crystal & space group & system & method & result & experiment \\
\hline
GaScO3 & R3m, #160 & - & DFT (PBEsol) & density ρ 4.670 g cm⁻³; nearest-neighbor distance averaged over all atoms 2.025 Å; cell parameter a 3.300 Å; unit-cell parameter c 18.40 Å; average distance from the Sc site to its 5 nearest neighbors 2.000 Å & - \\
SiGe5Sb8 & Pm, #6 & - & r2SCAN meta-GGA & density ρ 4.815 g cm⁻³; nearest-neighbor distance averaged over all atoms 2.679 Å; cell parameter a 11.04 Å; unit-cell edge length b 4.405 Å; unit-cell parameter c 11.13 Å; β angle of the conventional unit cell 119.6 deg & - \\
BaFe2P2I2 & Immm, #71 & spins alternating (100) planes & DFT (PBEsol) & density ρ 4.914 g cm⁻³; nearest-neighbor distance averaged over all atoms 2.391 Å & - \\
NbO2 & I41/amd & - & DFT (PBE) & density ρ 5.755 g cm⁻³; nearest-neighbor distance averaged over all atoms 2.018 Å; cell parameter a 4.034 Å; unit-cell parameter c 8.860 Å; average distance from the Nb site to its 6 nearest neighbors 2.065 Å & NbO2 (I41/a): density = 5.9 g/cm³ (single crystal, 293 K) \\
fluorite TiO2 & - & - & DFT (PBE) & density ρ 4.693 g cm⁻³; nearest-neighbor distance averaged over all atoms 2.094 Å; cell parameter a 4.835 Å; d_min(Ti–any atom) 2.094 Å & TiO2 (tetragonal): density = 4.26 g/cm³ (colourless tetragonal form) \\
CsK3Cl4 & Pm-3m, #221 & -0.8% biaxial strain in the (001) plane & DFT (PBE) & density ρ 2.279 g cm⁻³; nearest-neighbor distance averaged over all atoms 3.281 Å; minimum first-shell distance around Cl 3.281 Å; distance from chlorine to the furthest atom in its first coordination sphere 3.317 Å; out-of-plane strain ε_⊥ for the (001) orientation 0.286 % & - \\
Sn2ZrS6 & P-3m1, #164 & - & r2SCAN+D3(BJ) & density ρ 4.209 g cm⁻³; nearest-neighbor distance averaged over all atoms 2.567 Å; cell parameter a 3.662 Å; average distance from the Sn site to its 6 nearest neighbors 2.570 Å & - \\
Hg5S3Se2 & R3m, #160 & - & r2SCAN meta-GGA & density ρ 7.576 g cm⁻³; nearest-neighbor distance averaged over all atoms 2.601 Å; cell parameter a 4.269 Å; unit-cell parameter c 52.38 Å; average distance from the Hg site to its 4 nearest neighbors 2.617 Å & - \\